Simulation summary

PBEsol gives La2Co2Al [Immm] a bulk elastic modulus of 78 GPa.
PBEsol predicts that SrCu2Al9 [P6/mmm] has a bulk elastic modulus of 74 GPa.